{"compound": "CuPt-ordered Ga2AsSb", "space_group": "R3m", "system": "at 3 GPa", "method": "PBE", "electronic DOS in a window of about ±0.2 eV centered on the Fermi energy [states/eV per atom]": 0.021}
{"compound": "CrCS", "space_group": "Pmn21, No. 31", "system": "(001) in-plane biaxial strain of -0.8%", "method": "LDA", "electronic DOS in a window of about ±0.2 eV centered on the Fermi energy [states/eV per atom]": 0.633, "strain energy per atom [meV atom⁻¹]": 1.351, "avg. in-plane stress (+ = tension) [GPa]": -2.528}
{"compound": "Ni3PtGe2Si2", "space_group": "Pm, No. 6", "method": "PBE", "electronic DOS in a window of about ±0.2 eV centered on the Fermi energy [states/eV per atom]": 0.306}
{"compound": "Ba2Ag2PBi", "space_group": "P-6m2, No. 187", "system": "(11-20) in-plane biaxial strain of +0.75%", "method": "PBEsol", "remark": "doubtful", "electronic DOS in a window of about ±0.2 eV centered on the Fermi energy [states/eV per atom]": 0.093}
{"compound": "Nb3VN4", "space_group": "R-3m, No. 166", "system": "at 5 gigapascals", "method": "PBEsol", "electronic DOS in a window of about ±0.2 eV centered on the Fermi energy [states/eV per atom]": 0.570}
{"compound": "CrTiC2", "space_group": "R-3m, No. 166", "system": "(0001) in-plane biaxial strain of +1.5%", "method": "LDA", "electronic DOS in a window of about ±0.2 eV centered on the Fermi energy [states/eV per atom]": 0.562, "average Fermi velocity [10⁵ m/s]": 2.657}
{"compound": "Ag5MnV", "space_group": "Cm, No. 8", "system": "+3.38% [010]/[001] shear strain", "method": "PBEsol", "remark": "not the ground state", "electronic DOS in a window of about ±0.2 eV centered on the Fermi energy [states/eV per atom]": 0.787, "spin polarization near the Fermi level [%]": 48.36, "highest spin magnetic moment among all atomic sites [μ_B]": 3.907, "strain energy per atom [meV atom⁻¹]": 4.245, "shear stress component [GPa]": 2.505}
{"compound": "WCu", "space_group": "P4/nmm", "system": "+1.6% biaxial strain in the (100) plane", "method": "PBE", "electronic DOS in a window of about ±0.2 eV centered on the Fermi energy [states/eV per atom]": 0.580, "average Fermi velocity [10⁵ m/s]": 3.730}
{"compound": "FeV2O6", "system": "freestanding sheet", "method": "vdW-DF-cx", "electronic DOS in a window of about ±0.2 eV centered on the Fermi energy [states/eV per atom]": 0.706, "spin polarization near the Fermi level [%]": -53.40, "highest spin magnetic moment among all atomic sites [μ_B]": 3.126}
{"compound": "TaN", "space_group": "P63mc", "method": "PBEsol", "electronic DOS in a window of about ±0.2 eV centered on the Fermi energy [states/eV per atom]": 0.212, "average Fermi velocity [10⁵ m/s]": 3.214}
{"compound": "Al2CS", "space_group": "R-3m, No. 166", "system": "+0.5% [1-100] uniaxial strain", "method": "PBE", "electronic DOS in a window of about ±0.2 eV centered on the Fermi energy [states/eV per atom]": 0.036, "strain energy per atom [meV atom⁻¹]": 0.292, "applied uniaxial stress (σ > 0 for tension) [GPa]": 1.604}
{"compound": "delafossite CoPdO2", "space_group": "R-3m, No. 166", "method": "LAK", "remark": "doubtful", "electronic DOS in a window of about ±0.2 eV centered on the Fermi energy [states/eV per atom]": 0.145}
{"compound": "TiWN2", "space_group": "R-3m", "system": "at 1.5 GPa", "method": "r2SCAN+rVV10", "electronic DOS in a window of about ±0.2 eV centered on the Fermi energy [states/eV per atom]": 0.497, "average Fermi velocity [10⁵ m/s]": 6.192}
{"compound": "Zr2CSe MAX phase", "method": "LDA (VWN)", "electronic DOS in a window of about ±0.2 eV centered on the Fermi energy [states/eV per atom]": 0.204}
{"compound": "Hg3SeTe2", "space_group": "C222, No. 21", "system": "fixed Cd3SeTe2 cell", "method": "r2SCAN", "electronic DOS in a window of about ±0.2 eV centered on the Fermi energy [states/eV per atom]": 0.023}
{"compound": "PtNi2Ir5", "space_group": "Pm, No. 6", "system": "at 6 gigapascals", "method": "rVV10", "electronic DOS in a window of about ±0.2 eV centered on the Fermi energy [states/eV per atom]": 1.326}